Task: estimate the derived from the RPA on the spins' coupling (on r²SCAN+U's orbitals) result for MnCuCl3 (C2/c) (remark: too small to rank the orders).
Answer: RPA energy of the ferromagnetic state relative to the most stable antiparallel order 0.2 meV per magnetic atom

Task: estimate the derived from the RPA on the spins' coupling (on r²SCAN+U's orbitals) result for LiMn2(PO4)2·2H2O (P1).
Answer: RPA energy of the ferromagnetic state relative to the most stable antiparallel order 7.2 meV per magnetic atom

Task: estimate the derived from the RPA on the spins' coupling (on r²SCAN+U's orbitals) result for VO3H2 (C2/c) (remark: too small to rank the orders).
Answer: RPA energy of the ferromagnetic state relative to the most stable antiparallel order 2 meV per magnetic atom

Task: estimate the derived from the RPA on the spins' coupling (on r²SCAN+U's orbitals) result for double perovskite MnNiTb2O6.
Answer: RPA energy of the ferromagnetic state relative to the most stable antiparallel order -7.4 meV per magnetic atom

Q: What does derived from the RPA on the spins' coupling (on r²SCAN+U's orbitals) give for Fe2P2O7 (P-1) (remark: too small to rank the orders)?
A: The RPA energy of the ferromagnetic state relative to the most stable antiparallel order is 1.4 meV per magnetic atom.

Q: What does derived from the RPA on the spins' coupling (on r²SCAN+U's orbitals) give for Na3FeO3 (Cc)?
A: The RPA energy of the ferromagnetic state relative to the most stable antiparallel order is 121 meV per magnetic atom.

Task: estimate the derived from the RPA on the spins' coupling (on r²SCAN+U's orbitals) result for chromium jarosite (KCr3S2O14H6) (remark: too small to rank the orders).
Answer: RPA energy of the ferromagnetic state relative to the most stable antiparallel order 5 meV per magnetic atom

Q: What does derived from the RPA on the spins' coupling (on r²SCAN+U's orbitals) give for TiAgF6 (P-1) (remark: too small to rank the orders)?
A: The RPA energy of the ferromagnetic state relative to the most stable antiparallel order is 1.1 meV per magnetic atom.